{"compound": "Br9Cs3Mo2", "space_group": "P-3m1", "method": "r²SCAN+rVV10", "total magnetic moment per atom [Bohr magnetons per atom]": 0.00}
{"compound": "BBeCr", "space_group": "P-62m", "method": "GGA-PBE", "total magnetic moment per atom [Bohr magnetons per atom]": 0.00}
{"compound": "Cs2Sb2Si", "space_group": "Ibam", "method": "r²SCAN+rVV10", "total magnetic moment per atom [Bohr magnetons per atom]": 0.00}
{"compound": "CsS2Sm", "space_group": "R-3m", "method": "r²SCAN+rVV10", "remark": "4f moments left out", "total magnetic moment per atom [Bohr magnetons per atom]": 0.00}
{"compound": "double perovskite Ba2GdNbO6", "space_group": "I4/m", "method": "r²SCAN", "remark": "the magnetic order is undecided", "total magnetic moment per atom [Bohr magnetons per atom]": 0.70}
{"compound": "LiCaBi", "space_group": "Pnma", "method": "r²SCAN+rVV10", "total magnetic moment per atom [Bohr magnetons per atom]": 0.00}
{"compound": "Pd2Si3Ta3", "space_group": "Cmcm", "method": "GGA-PBE", "total magnetic moment per atom [Bohr magnetons per atom]": 0.00}
{"compound": "Cl6IrV", "space_group": "R-3", "method": "r²SCAN+U", "total magnetic moment per atom [Bohr magnetons per atom]": 0.00}
{"compound": "Ga4Lu2Zr3", "space_group": "Cmcm", "method": "r²SCAN", "total magnetic moment per atom [Bohr magnetons per atom]": 0.00}
{"compound": "Rb2TlLuF6", "space_group": "P1", "method": "HSE", "total magnetic moment per atom [Bohr magnetons per atom]": 0.00}
{"compound": "Na2Ca(OH)2S·6H2O", "space_group": "P4mm", "method": "r²SCAN+rVV10", "total magnetic moment per atom [Bohr magnetons per atom]": 0.00}
{"compound": "CuFeGe2Nd", "space_group": "I-4m2", "method": "r²SCAN", "remark": "4f moments left out", "total magnetic moment per atom [Bohr magnetons per atom]": 0.00}
{"compound": "CsPb2F6", "space_group": "Fm-3m", "method": "r²SCAN", "total magnetic moment per atom [Bohr magnetons per atom]": 0.00}
{"compound": "BiF3Lu2O3", "space_group": "Imm2", "method": "HSE", "total magnetic moment per atom [Bohr magnetons per atom]": 0.00}
{"compound": "Ba2Ge5S12", "space_group": "P1", "method": "r²SCAN+rVV10", "total magnetic moment per atom [Bohr magnetons per atom]": 0.00}
{"compound": "MnPRh", "space_group": "P4/nmm", "method": "r²SCAN+rVV10", "total magnetic moment per atom [Bohr magnetons per atom]": 1.11, "expt.": "MnPRh (Fe2P type, P-62m): saturation moment per atom 1 μB"}
{"compound": "BBaF3O", "space_group": "Cc", "method": "GGA-PBE", "total magnetic moment per atom [Bohr magnetons per atom]": 0.00}
{"compound": "BrCsF4Tl4", "space_group": "Cmmm", "method": "r²SCAN+rVV10", "total magnetic moment per atom [Bohr magnetons per atom]": 0.00}
{"compound": "K2S", "space_group": "P6_3/mmc", "method": "HSEsol", "total magnetic moment per atom [Bohr magnetons per atom]": 0.00}
{"compound": "CdP2", "space_group": "Pna21", "method": "r²SCAN+rVV10", "total magnetic moment per atom [Bohr magnetons per atom]": 0.00}
{"compound": "Mg2Mo3O8", "space_group": "P63mc", "method": "r²SCAN", "total magnetic moment per atom [Bohr magnetons per atom]": 0.00}
{"compound": "I3N3Ti2Zr", "space_group": "Pmmn", "method": "GGA-PBE", "total magnetic moment per atom [Bohr magnetons per atom]": 0.00}
{"compound": "Te", "space_group": "F222", "method": "GGA-PBE", "total magnetic moment per atom [Bohr magnetons per atom]": 0.00}
{"compound": "Au3Zn", "space_group": "Imma", "method": "r²SCAN", "total magnetic moment per atom [Bohr magnetons per atom]": 0.00}
{"compound": "Br5CsHg2", "space_group": "Pmmn", "method": "r²SCAN+rVV10", "total magnetic moment per atom [Bohr magnetons per atom]": 0.00}
{"compound": "C4IrSc3", "space_group": "C2/m", "method": "r²SCAN", "total magnetic moment per atom [Bohr magnetons per atom]": 0.00}
{"compound": "Cs3F5Sn", "space_group": "I4cm", "method": "r²SCAN", "total magnetic moment per atom [Bohr magnetons per atom]": 0.00}
{"compound": "SCl4", "space_group": "R3m", "method": "r²SCAN+D4", "total magnetic moment per atom [Bohr magnetons per atom]": 0.00}
{"compound": "GeF2", "space_group": "P212121", "method": "r²SCAN+D4", "total magnetic moment per atom [Bohr magnetons per atom]": 0.00}
{"compound": "CoCrO(PO4)", "space_group": "C2/m", "method": "r²SCAN+U", "total magnetic moment per atom [Bohr magnetons per atom]": 0.00}
{"compound": "Cu3O4Sr", "space_group": "P4/mmm", "method": "r²SCAN", "total magnetic moment per atom [Bohr magnetons per atom]": 0.00}
{"compound": "YFe7Al5", "space_group": "Imm2", "method": "GGA-PBE", "total magnetic moment per atom [Bohr magnetons per atom]": 0.96}